DFT results

| formula | symmetry | system | method | result |
|---|---|---|---|---|
| FeSc₃O₆ | #1 | - | r2SCAN+U | ρ_calc 4.13 g cm⁻³; energy relative to the most stable decomposition products 22 meV atom⁻¹ |
| InNb₂N₃ | #187 | spin-restricted | DFT-r2SCAN | ρ_calc 7.38 g cm⁻³; cohesive energy E_c 5.72 eV per atom; Fermi-level density of states 0.446 per eV per atom |
| LiBiS₂ | #62 | - | r2SCAN+rVV10 | ρ_calc 5.37 g cm⁻³; cohesive energy E_c 3.39 eV per atom |
| BaMgTe₂ | #140 | - | r2SCAN+rVV10 | ρ_calc 5.25 g cm⁻³; energy relative to the most stable decomposition products 51 meV atom⁻¹; cohesive energy E_c 3.79 eV per atom |
| CoSnNbO₆ | #150 | - | r2SCAN+U+rVV10 | ρ_calc 6.40 g cm⁻³ |
| Na₁₅Sn₄IO₁₈F₂ | #3 | - | r2SCAN+rVV10 | ρ_calc 4.36 g cm⁻³; energy relative to the most stable decomposition products 44 meV atom⁻¹; cohesive energy E_c 4.03 eV per atom |
| InCr₂BS₆ | #62 | - | r2SCAN+rVV10 | ρ_calc 3.93 g cm⁻³; energy relative to the most stable decomposition products 20 meV atom⁻¹; cohesive energy E_c 4.31 eV per atom |
| HfCO₄ | #1 | - | r2SCAN+rVV10 | ρ_calc 5.46 g cm⁻³; energy relative to the most stable decomposition products 48 meV atom⁻¹; cohesive energy E_c 6.87 eV per atom |
| ScC₃N₅ | #174 | - | r2SCAN+rVV10 | ρ_calc 1.87 g cm⁻³; energy relative to the most stable decomposition products 234 meV atom⁻¹; cohesive energy E_c 6.03 eV per atom |
| Mn₂GeSe₅ | #2 | - | r2SCAN+rVV10 | ρ_calc 5.22 g cm⁻³; energy relative to the most stable decomposition products 36 meV atom⁻¹; cohesive energy E_c 3.63 eV per atom |
| U₂IrZn₃ | #194 | - | DFT-r2SCAN | ρ_calc 13.43 g cm⁻³; energy relative to the most stable decomposition products -15 meV atom⁻¹; cohesive energy E_c 4.11 eV per atom; Fermi-level density of states 0.75 per eV per atom |
| Ba₃Ru₂P₄ | #71 | - | DFT-r2SCAN | ρ_calc 5.42 g cm⁻³; energy relative to the most stable decomposition products 121 meV atom⁻¹; cohesive energy E_c 4.61 eV per atom; Fermi-level density of states 0.43 per eV per atom |
| In₃SbS₄ | #62 | - | r2SCAN+rVV10 | ρ_calc 4.83 g cm⁻³; energy relative to the most stable decomposition products 24 meV atom⁻¹; cohesive energy E_c 3.52 eV per atom |
| Ti₃CrC₄ | #139 | - | DFT-r2SCAN | ρ_calc 5.16 g cm⁻³; energy relative to the most stable decomposition products 58 meV atom⁻¹; cohesive energy E_c 6.68 eV per atom; Fermi-level density of states 0.34 per eV per atom |
| Th₂TaIr₅O₂ | #139 | - | DFT-r2SCAN | ρ_calc 15.83 g cm⁻³; energy relative to the most stable decomposition products 229 meV atom⁻¹; cohesive energy E_c 7.70 eV per atom; Fermi-level density of states 0.38 per eV per atom |
| K₄LiSn₂N₃ | #1 | - | DFT-r2SCAN | ρ_calc 2.43 g cm⁻³ |